{"formula": "Mo3Mn", "sg": "P4/mmm", "case": "(101) surface plane", "xc": "DFT (r2SCAN)", "work function Φ [eV]": 3.87}